First-principles data

crystal, symmetry, theory, result
Cs₃Ce₃SnSe₈, "R-3m, no. 166", r²SCAN+rVV10, electric field gradient Vzz at Cs -12.6 ×10²¹ V/m²; quadrupole asymmetry parameter for cesium 0.41; Cs quadrupolar coupling magnitude 1.04 MHz; highest Cs NQR frequency 0.220 MHz; electric field gradient Vzz at Sn -1.12 ×10²¹ V/m²; quadrupole asymmetry parameter for tin 0.00
La2CuZn3Al4, P-4m2, DFT (r2SCAN), electric field gradient Vzz at La 5.18 ×10²¹ V/m²; quadrupole asymmetry parameter for lanthanum 0.36; La quadrupolar coupling magnitude 25.8 MHz; highest La NQR frequency 5.46 MHz; electric field gradient Vzz at Cu -2.49 ×10²¹ V/m²; quadrupole asymmetry parameter for copper 0.00
Cd2GeSiAs4, I-4, r²SCAN+rVV10, electric field gradient Vzz at Ge 0.091 ×10²¹ V/m²; quadrupole asymmetry parameter for germanium 0.00; Ge quadrupolar coupling magnitude 0.430 MHz; highest Ge NQR frequency 0.072 MHz; electric field gradient Vzz at Si 0.167 ×10²¹ V/m²; quadrupole asymmetry parameter for silicon 0.00
Ba₂AlGe, "P2₁/m, no. 11", DFT (r2SCAN), electric field gradient Vzz at Al -1.31 ×10²¹ V/m²; quadrupole asymmetry parameter for aluminum 0.97; Al quadrupolar coupling magnitude 4.64 MHz; highest Al NQR frequency 1.23 MHz; electric field gradient Vzz at Ge -2.44 ×10²¹ V/m²; quadrupole asymmetry parameter for germanium 0.69
CsLi₂Cl₃, "Pbcn, no. 60", r²SCAN+rVV10, electric field gradient Vzz at Cs -1.60 ×10²¹ V/m²; quadrupole asymmetry parameter for cesium 0.60; Cs quadrupolar coupling magnitude 0.133 MHz; highest Cs NQR frequency 0.027 MHz; electric field gradient Vzz at Li 0.05 ×10²¹ V/m²; quadrupole asymmetry parameter for lithium 0.24
PtAuIn₂, "P-3m1, no. 164", DFT (r2SCAN), electric field gradient Vzz at In 10.3 ×10²¹ V/m²; quadrupole asymmetry parameter for indium 0.00; In quadrupolar coupling magnitude 192 MHz; highest In NQR frequency 32.0 MHz
Zr₄InSiC₂, "P-6m2, no. 187", DFT (r2SCAN), electric field gradient Vzz at C 0.15 ×10²¹ V/m²; quadrupole asymmetry parameter for carbon 0.00
Ni2In-type Rb₂S, "P6₃/mmc, no. 194", r²SCAN+rVV10, electric field gradient Vzz at S 0.62 ×10²¹ V/m²; quadrupole asymmetry parameter for sulfur 0.00; S quadrupolar coupling magnitude 1.03 MHz; highest S NQR frequency 0.517 MHz
TlCu₃Br₈, "Pm, no. 6", r²SCAN+U+rVV10, electric field gradient Vzz at Tl -4.40 ×10²¹ V/m²; quadrupole asymmetry parameter for thallium 0.31
Eu₂MnH₆, "Fm-3m, no. 225", DFT (r2SCAN), electric field gradient Vzz at Eu 4.12 ×10²¹ V/m²; quadrupole asymmetry parameter for europium 0.00; Eu quadrupolar coupling magnitude 90.0 MHz; highest Eu NQR frequency 27.0 MHz; electric field gradient Vzz at Mn 5.70 ×10²¹ V/m²; quadrupole asymmetry parameter for manganese 0.00
C₁₉H₂₀O, "Cmc2₁, no. 36", r²SCAN+rVV10, electric field gradient Vzz at O -17.8 ×10²¹ V/m²; quadrupole asymmetry parameter for oxygen 0.37; O quadrupolar coupling magnitude 11.0 MHz; highest O NQR frequency 3.23 MHz
TlCeCdBr6, P-31c, r²SCAN+U, electric field gradient Vzz at Tl -1.28 ×10²¹ V/m²; quadrupole asymmetry parameter for thallium 0.00; electric field gradient Vzz at Cd -0.54 ×10²¹ V/m²; quadrupole asymmetry parameter for cadmium 0.00; electric field gradient Vzz at Br -12.6 ×10²¹ V/m²; quadrupole asymmetry parameter for bromine 0.84
Ru₃Be₁₇, "Im-3, no. 204", DFT (r2SCAN), electric field gradient Vzz at Ru -6.59 ×10²¹ V/m²; quadrupole asymmetry parameter for ruthenium 0.87; Ru quadrupolar coupling magnitude 73.3 MHz; highest Ru NQR frequency 19.8 MHz
Rb3LiPu2O6, C2/m, r²SCAN+U, electric field gradient Vzz at Li 0.18 ×10²¹ V/m²; quadrupole asymmetry parameter for lithium 0.72; Li quadrupolar coupling magnitude 0.174 MHz; highest Li NQR frequency 0.094 MHz
Li₂PbGeO₄, "Pmn2₁, no. 31", DFT (r2SCAN), electric field gradient Vzz at Ge 3.47 ×10²¹ V/m²; quadrupole asymmetry parameter for germanium 0.28; Ge quadrupolar coupling magnitude 16.5 MHz; highest Ge NQR frequency 2.73 MHz
Zr6RhGa, R-3, DFT (r2SCAN), electric field gradient Vzz at Zr 11.5 ×10²¹ V/m²; quadrupole asymmetry parameter for zirconium 0.56; Zr quadrupolar coupling magnitude 49.1 MHz; highest Zr NQR frequency 14.0 MHz; electric field gradient Vzz at Rh 3.90 ×10²¹ V/m²; quadrupole asymmetry parameter for rhodium 0.00
K₂CaMgBi₂, "P-4m2, no. 115", r²SCAN+rVV10, electric field gradient Vzz at Bi -41.9 ×10²¹ V/m²; quadrupole asymmetry parameter for bismuth 0.57; Bi quadrupolar coupling magnitude 427 MHz; highest Bi NQR frequency 69.3 MHz
YMg3Rh8, R3m, DFT (r2SCAN), electric field gradient Vzz at Y -0.06 ×10²¹ V/m²; quadrupole asymmetry parameter for yttrium 0.00
C14H6F8Si, C2/c, r²SCAN+rVV10, electric field gradient Vzz at Si 4.69 ×10²¹ V/m²; quadrupole asymmetry parameter for silicon 0.30
Sc₂Ru₅B₄, "Pbam, no. 55", DFT (r2SCAN), electric field gradient Vzz at Sc -2.71 ×10²¹ V/m²; quadrupole asymmetry parameter for scandium 0.44; Sc quadrupolar coupling magnitude 14.4 MHz; highest Sc NQR frequency 3.02 MHz
C₁₄H₁₉ClO, "P2₁/m, no. 11", r²SCAN+rVV10, electric field gradient Vzz at O -18.0 ×10²¹ V/m²; quadrupole asymmetry parameter for oxygen 0.28; O quadrupolar coupling magnitude 11.2 MHz; highest O NQR frequency 3.30 MHz; electric field gradient Vzz at Cl 33.3 ×10²¹ V/m²; quadrupole asymmetry parameter for chlorine 0.02
MoFe4Ni, F-43m, DFT (r2SCAN), electric field gradient Vzz at Mo 0.00 ×10²¹ V/m²; electric field gradient Vzz at Fe -7.04 ×10²¹ V/m²; quadrupole asymmetry parameter for iron 0.00; electric field gradient Vzz at Ni 0.00 ×10²¹ V/m²
C₁₁H₉ClCuN₉, "P2₁/m, no. 11", r²SCAN+rVV10, electric field gradient Vzz at Cu 8.73 ×10²¹ V/m²; quadrupole asymmetry parameter for copper 0.39; Cu quadrupolar coupling magnitude 46.4 MHz; highest Cu NQR frequency 23.8 MHz; electric field gradient Vzz at Cl -9.53 ×10²¹ V/m²; quadrupole asymmetry parameter for chlorine 0.81
CdHf₂TeO₈, "Cmmm, no. 65", DFT (r2SCAN), electric field gradient Vzz at Te 6.33 ×10²¹ V/m²; quadrupole asymmetry parameter for tellurium 0.43
CaPd₂GaGe, "P4/nmm, no. 129", DFT (r2SCAN), electric field gradient Vzz at Ca 0.75 ×10²¹ V/m²; quadrupole asymmetry parameter for calcium 0.00; Ca quadrupolar coupling magnitude 0.739 MHz; highest Ca NQR frequency 0.158 MHz; electric field gradient Vzz at Ga -3.11 ×10²¹ V/m²; quadrupole asymmetry parameter for gallium 0.00
Hf3ZrAl8, P3m1, DFT (r2SCAN), electric field gradient Vzz at Zr -1.18 ×10²¹ V/m²; quadrupole asymmetry parameter for zirconium 0.00; Zr quadrupolar coupling magnitude 5.01 MHz; highest Zr NQR frequency 1.50 MHz
Pt₆Sn₂B, "C2/m, no. 12", DFT (r2SCAN), electric field gradient Vzz at Sn 5.87 ×10²¹ V/m²; quadrupole asymmetry parameter for tin 0.70; electric field gradient Vzz at B 2.00 ×10²¹ V/m²; quadrupole asymmetry parameter for boron 0.17; B quadrupolar coupling magnitude 1.96 MHz; highest B NQR frequency 0.987 MHz
CaMg₂Ni₂, "I4/mmm, no. 139", DFT (r2SCAN), electric field gradient Vzz at Ca 2.24 ×10²¹ V/m²; quadrupole asymmetry parameter for calcium 0.00; Ca quadrupolar coupling magnitude 2.21 MHz; highest Ca NQR frequency 0.474 MHz; electric field gradient Vzz at Mg 0.08 ×10²¹ V/m²; quadrupole asymmetry parameter for magnesium 0.00
Sr₃Ag₂Fe₂O₅S₂, "I4/mmm, no. 139", DFT (r2SCAN), electric field gradient Vzz at Ag -2.08 ×10²¹ V/m²; quadrupole asymmetry parameter for silver 0.00; electric field gradient Vzz at Fe 4.91 ×10²¹ V/m²; quadrupole asymmetry parameter for iron 0.00; electric field gradient Vzz at S 6.75 ×10²¹ V/m²; quadrupole asymmetry parameter for sulfur 0.00
Ti2Pd2Pt, Cmcm, DFT (r2SCAN), electric field gradient Vzz at Ti 1.21 ×10²¹ V/m²; quadrupole asymmetry parameter for titanium 0.45; Ti quadrupolar coupling magnitude 7.21 MHz; highest Ti NQR frequency 1.51 MHz; electric field gradient Vzz at Pd -6.07 ×10²¹ V/m²; quadrupole asymmetry parameter for palladium 0.07
CoRuF₅, "C2/c, no. 15", r²SCAN+U, electric field gradient Vzz at Co 6.98 ×10²¹ V/m²; quadrupole asymmetry parameter for cobalt 0.58; Co quadrupolar coupling magnitude 70.9 MHz; highest Co NQR frequency 14.6 MHz; electric field gradient Vzz at Ru -19.2 ×10²¹ V/m²; quadrupole asymmetry parameter for ruthenium 0.35
Sr₅Ag₂Ga₂, "Cmce, no. 64", DFT (r2SCAN), electric field gradient Vzz at Ag 2.08 ×10²¹ V/m²; quadrupole asymmetry parameter for silver 0.94; electric field gradient Vzz at Ga -5.89 ×10²¹ V/m²; quadrupole asymmetry parameter for gallium 0.53; Ga quadrupolar coupling magnitude 24.4 MHz; highest Ga NQR frequency 12.7 MHz